Computed values

Calculations on the gas-phase dissociative electron attachment e⁻ + TaO(OH)(OtBu)2 → TaO(OtBu)2 + OH⁻ with B2GP-PLYP-D3(BJ)//ωB97X-D3(BJ) (remark: not checked against measurements) yield a thermochemical threshold energy at 0 K of 3.80 eV.
Calculations on the gas-phase dissociative electron attachment e⁻ + NbCl4(NHtBu) → NbCl4 + NHtBu⁻ with B2GP-PLYP-D3(BJ)//ωB97X-D3(BJ) (remark: not checked against measurements) yield a thermochemical threshold energy at 0 K of 2.16 eV.
With r²SCAN-D4//ωB97X-D3(BJ), we obtain for the gas-phase ion-pair formation e⁻ + Zr(NMe2)3(O2CH) → Zr(NMe2)2(O2CH)⁺ + NMe2⁻ + e⁻ (remark: not checked against measurements) a thermochemical threshold energy at 0 K of 8.35 eV.
With CCSD(T)//ωB97X-D3(BJ), we obtain for the gas-phase dissociative ionization e⁻ + Ge(allyl)Me3 → Ge(allyl)Me2⁺ + CH3 + 2 e⁻ (remark: not checked against measurements) a thermochemical threshold energy at 0 K of 9.53 eV.
Calculations on the gas-phase ion-pair formation e⁻ + Ti(NHtBu)(OMe)3 → Ti(NHtBu)(OMe)2⁺ + OCH3⁻ + e⁻ with PBE0-D3(BJ)//ωB97X-D3(BJ) (remark: not checked against measurements) yield a thermochemical threshold energy at 0 K of 8.74 eV.
With r²SCAN-D4//ωB97X-D3(BJ), we obtain for the gas-phase dissociative electron attachment e⁻ + CoCp(thf) → CoCp⁻ + THF (thf: tetrahydrofuran) (remark: not checked against measurements; a structure keeps a stray imaginary mode) a thermochemical threshold energy at 0 K of 0.22 eV.
Calculations on the gas-phase ion-pair formation e⁻ + SeCl(OtBu) → Se(OtBu)⁺ + Cl⁻ + e⁻ with PBE0-D3(BJ)//ωB97X-D3(BJ) (remark: not checked against measurements) yield a thermochemical threshold energy at 0 K of 7.30 eV.
Calculations on the gas-phase dissociative ionization e⁻ + HfBr(NMe2) → HfBr + NMe2⁺ (rearranged) + 2 e⁻ with PBE0-D3(BJ)//ωB97X-D3(BJ) (remark: not checked against measurements; the spin-orbit correction may lower a closed shell slightly too much) yield a thermochemical threshold energy at 0 K of 9.98 eV.
With PBE0-D3(BJ)//ωB97X-D3(BJ), we obtain for the gas-phase dissociative ionization e⁻ + S(OH)(OtBu) → S(OH)⁺ + OtBu + 2 e⁻ (remark: not checked against measurements) a thermochemical threshold energy at 0 K of 12.06 eV.
Calculations on the gas-phase ion-pair formation e⁻ + Ru(vtms)(CO)4 → Ru(vtms)(CO)3⁻ (rearranged) + CO⁺ + e⁻ (vtms: vinyltrimethylsilane) with B2GP-PLYP-D3(BJ)//ωB97X-D3(BJ) (remark: not checked against measurements) yield a thermochemical threshold energy at 0 K of 13.52 eV.
Calculations on the gas-phase dissociative electron attachment e⁻ + BMe3(OMe2) → BMe2(OMe2) + CH3⁻ with ωB97M-V//ωB97X-D3(BJ) (remark: not checked against measurements) yield a thermochemical threshold energy at 0 K of 4.26 eV.
With PBE0-D3(BJ)//ωB97X-D3(BJ), we obtain for the gas-phase dissociative electron attachment e⁻ + IrCp(NCMe) → Ir(NCMe) + Cp⁻ (NCMe: acetonitrile) (remark: not checked against measurements) a thermochemical threshold energy at 0 K of 3.01 eV.
With CCSD(T)//ωB97X-D3(BJ), we obtain for the gas-phase ion-pair formation e⁻ + AlMe2(dmp) → AlMe(dmp)⁺ + CH3⁻ + e⁻ (dmp: 3-dimethylaminopropyl) (remark: not checked against measurements) a thermochemical threshold energy at 0 K of 8.31 eV.
Calculations on the gas-phase dissociative ionization e⁻ + NMe3 → NMe2⁺ (rearranged) + CH3 + 2 e⁻ (parent molecule: trimethylamine) with r²SCAN-D4//ωB97X-D3(BJ) yield a thermochemical threshold energy at 0 K of 8.88 eV.
With CCSD(T)//ωB97X-D3(BJ), we obtain for the gas-phase ion-pair formation e⁻ + TiF2(NMe2) → TiF2⁻ + NMe2⁺ (rearranged) + e⁻ (remark: not checked against measurements) a thermochemical threshold energy at 0 K of 8.55 eV.
With B2GP-PLYP-D3(BJ)//ωB97X-D3(BJ), we obtain for the gas-phase ion-pair formation e⁻ + Te(tBu)Cl → Te(tBu)⁺ + Cl⁻ + e⁻ (remark: not checked against measurements) a thermochemical threshold energy at 0 K of 7.07 eV.